formula & space group & case & functional & remark & result \\
\hline
Nb$_{4}$ZnSi(101) surface & P4/mcc & - & r2SCAN meta-GGA & - & work function 4.02 eV \\
Cu$_{3}$Mg$_{2}$O$_{5}$ & Cmmm & - & r2SCAN+U & - & E$_{form}$ -1.42 eV atom⁻¹ \\
TaZnGa$_{2}$ & P4/mmm & - & r2SCAN meta-GGA & - & G-modulus 56 GPa; Young's modulus (Y) 148 GPa \\
Ir2NbAl & Fm-3m & - & GGA-PBEsol & - & crystallographic density D$_{x}$ 13.92 g/cm3; ΔE vs. competing phases 298 meV per atom; DOS at the Fermi level 1.58 per eV per atom \\
CuNiMnO4 & P4122 & temperature: 300 & HSE06 hybrid DFT & without scattering by spins & HSE06 BTE lattice thermal conductivity κ$_{L}$ in the best-conducting direction at room temperature 3.85 W m⁻¹ K⁻¹; average lattice thermal conductivity without isotope scattering at room temperature from the Boltzmann transport equation using HSE06 3.05 W m⁻¹ K⁻¹; lattice thermal conductivity along the a axis at room temperature from the Boltzmann transport equation with HSE06 2.60 W m⁻¹ K⁻¹; HSE06 phonon thermal conductivity in the b direction at room temperature from Boltzmann transport theory 2.60 W m⁻¹ K⁻¹; lattice thermal conductivity along the c axis at room temperature (BTE, HSE06) 3.85 W m⁻¹ K⁻¹ \\
LiAlSnS$_{4}$ & I-4 & - & rev-vdW-DF2 & - & E$_{form}$ -0.93 eV atom⁻¹ \\
2H-YCuO$_{2}$ & P6$_{3}$/mmc & - & r2SCAN+rVV10 & - & highest AO figure of merit for longitudinal acoustic waves 1.97 10⁻¹⁵ s³/kg; Brillouin figure (n⁷p²/ρv)_max 199 10⁻⁹ m² s/kg; mean refractive index change per unit pressure 3.63 10⁻³ per GPa; maximum stress-optic coefficient 4.10 per TPa \\
Ga$_{2}$SiS & I-42d & - & DD-RSH-CAM with spin-orbit coupling & - & theoretical smallest vertical gap relative to the band gap E$_{g}$, both from DD-RSH-CAM 0.18 eV \\